DFT (PBE) gives MnGeO4 (space group Cmmm) (remark: not the ground state) a net magnetic moment of 0.50 μB/atom.
DFT (PBEsol) gives Cs2CuF4 (space group I4/mmm) (remark: doubtful: the cells may be in different spin or electronic states, so their differences needn't come from the stated change) a net magnetic moment of 0.14 μB/atom.
r2SCAN meta-GGA gives W2MoReS8 (space group P-6m2) a net magnetic moment of 0.07 μB/atom.
r2SCAN meta-GGA gives MnCoSeTe (space group P3m1) a net magnetic moment of 1.48 μB/atom.